Compound & Symmetry & System & Functional & Remark & Isotropic hyperfine coupling constant of ¹⁷⁷Hf [MHz] & ¹⁷⁷Hf anisotropic hyperfine parameter b (A∥ = a + 2b) [MHz] \\
\hline
monoclinic HfO$_2$ & #14 & (S$_{\mathrm{O}}$ + S$_{\mathrm{O}}$) complex, charge -1, spin 1/2, on the O site with 3 Hf at a mean 2.08 Å and the O site with 3 Hf at a mean 2.08 Å, about C1 symmetry, nucleus: Hf with 7 O at 2.04 to 2.20 Å, 4.02 Å from the atom with the most spin & DFT-HSE06 & hardly checked against measurements for such a metal; the orbital term is left out, and may be large; the isotropic part lacks core polarization & 33.1 & -0.83 \\